Within ωB97M-V//ωB97X-D3(BJ), gaseous AlCl(AsH3) (name: (arsine)chloroaluminium) is found to have an E(cation//cation) − E(cation//neutral) of -0.77 eV.
Within ωB97M-V//ωB97X-D3(BJ), gaseous Pd(PF3)3 (name: tris(trifluorophosphine)palladium) is found to have an E(cation//cation) − E(cation//neutral) of -1.32 eV and a negative-ion energy change on relaxing from the neutral's geometry of -0.35 eV.
gaseous SO2H2 (name: dihydridodioxosulfur) was studied in ωB97M-V//ωB97X-D3(BJ) (remark: the ion is at best metastable), where its E(cation//cation) − E(cation//neutral) equals -0.37 eV.
Within ωB97M-V//ωB97X-D3(BJ), gaseous SiBr(NMe2) (name: bromo(dimethylamido)silicon) is found to have an E(cation//cation) − E(cation//neutral) of -0.48 eV.